{"formula": "YI", "sg": "P4/nmm", "xc": "r²SCAN+rVV10", "heat of formation [eV per atom]": -1.06}